First-principles data

At the RPBE//rev-vdW-DF2 level, the reaction Ru(cymene)(chd)* → Ru(cyclo[C(C(CH3)2)CHCHC(CH3)CHCH])(chd)* + H* on Ru(0001) precovered with 10.1 H per nm² (1.59 nm² cell, chd: 1,3-cyclohexadiene, cymene: p-cymene) (remark: the search may have missed a lower arrangement of the layer; the reactant is unbound in this method, so this means little) shows an activation barrier from the adsorbed reactant of 0.54 eV.

According to RPBE//rev-vdW-DF2, *CH2CHCHCH2O → *CH2CHCHCHO + *H over Rh(111) has an activation barrier from the adsorbed reactant of 0.27 eV.